Calculated properties

Formula & System & Method & Remark & Result \\
\hline
(101) surface of α-cristobalite SiO$_{2}$ with a single-silanol density of 4.9 nm⁻² & C atom (in CHCuO2; bonded to H, 2 O and Cu) of the adsorbed product of the step O-Cu(hfac)* + HCOOH → O-Cu(O2CH)* + Hhfac (earlier: Cu(hfac)2 binds at O-H and loses hfac as Hhfac), coverage 0.61 per nm² & r²SCAN on r²SCAN+rVV10 geometries & the product may have lower forms; less sure, as electrons probably drifted into a level that the hole pulls down & Bader charge on core-ionised C, counting the hole's positive charge 0.48 e; ΔN$_{Bader}$ of the adsorbate (core-hole state minus ground state, overestimates charge transfer) 0.27 \\
bare monoclinic ZrO2(-111) & C atom (bonded to 3 H and O) of intact adsorbed SiMe3(OMe), coverage 0.75 per nm² & r²SCAN on r²SCAN+rVV10 geometries & at best metastable, as a reacted form is lower & Bader atomic charge q(C) in the electronic ground state 0.42 e; Bader charge on core-ionised C, counting the hole's positive charge -0.61 e; ΔN$_{Bader}$ of the adsorbate (core-hole state minus ground state, overestimates charge transfer) 0.10 \\
hydroxylated α-Al2O3(0001), with 15.3 bridging OH per nm² & C atom (in C4H10AlO; bonded to 3 H and C; one of 2 alike) of the adsorbed product of the step O-AlEt2* + H2O2 → O-AlEt(OEt)* + H2O (earlier: AlEt3 monomer binds at O-H and loses Et as C2H6), coverage 0.73 per nm² & r²SCAN on r²SCAN+rVV10 geometries & the product may have lower forms & Bader atomic charge q(C) in the electronic ground state -0.03 e; Bader charge on core-ionised C, counting the hole's positive charge -1.07 e; ΔN$_{Bader}$ of the adsorbate (core-hole state minus ground state, overestimates charge transfer) 0.08; range of initial-state C 1s core-level shifts among like atoms (max − min) 0.11 eV \\
4H-SiC & Sc on the Si site, 4H polytype, charge -1, on the Si site with 4 C at 1.88 to 1.89 Å & DFT (r2SCAN) & - & average Bader charge of 4 C atoms 2.1 Å from the defect center -2.65 e; Bader charge on a single C atom at 3.0 Å from the defect centre -2.72 e; average Bader charge of 9 Si atoms 3.1 Å from the defect center 2.75 e; Bader charge on a single Si atom at 3.2 Å from the defect centre 2.73 e \\
clean Cu(111) & C atom (bonded to H and 2 C; one of 5 alike) of intact adsorbed SiPh(OMe)3, coverage 0.67 per nm² & r²SCAN on r²SCAN+rVV10 geometries & - & Bader atomic charge q(C) in the electronic ground state -0.08 e; Bader charge on core-ionised C, counting the hole's positive charge -1.28 e; ΔN$_{Bader}$ of the adsorbate (core-hole state minus ground state, overestimates charge transfer) 0.83; range of initial-state C 1s core-level shifts among like atoms (max − min) 0.23 eV \\
bare monoclinic HfO2(001) & C atom (in C2H5; bonded to 3 H and C) of reacted AlEt3 (split into C4H10Al (on Hf and O) and C2H5 (on Hf)), coverage 0.95 per nm² & r²SCAN on r²SCAN+rVV10 geometries & the surface is metastable, as it has a lower form; other products may be lower & Bader atomic charge q(C) in the electronic ground state 0.11 e; Bader charge on core-ionised C, counting the hole's positive charge -1.09 e; ΔN$_{Bader}$ of the adsorbate (core-hole state minus ground state, overestimates charge transfer) 0.18 \\
bare Cu$_{2}$O(111) surface & C atom (in CH3; bonded to 3 H, and to O of the surface) of reacted AlMe2Cl (split into CH3AlCl (on Cu and O) and CH3O (with O from the slab, with no bond to the surface)), coverage 0.81 per nm² & r²SCAN on r²SCAN+rVV10 geometries & another termination may be more stable; the surface is metastable, as it has a lower form; other products may be lower; less sure, as electrons probably drifted into a level that the hole pulls down & Bader charge on core-ionised C, counting the hole's positive charge -0.61 e; ΔN$_{Bader}$ of the adsorbate (core-hole state minus ground state, overestimates charge transfer) 0.62 \\
clean Ta(110) & C atom (in C14H17Ru; bonded to 2 H and 2 C; one of 2 alike) of reacted Ru(EtCp)2 (split into C14H17Ru (on Ta) and H (on Ta)), coverage 0.81 per nm² & r²SCAN on r²SCAN+rVV10 geometries & other products may be lower & Bader atomic charge q(C) in the electronic ground state 0.05 e; range of initial-state C 1s core-level shifts among like atoms (max − min) 0.12 eV \\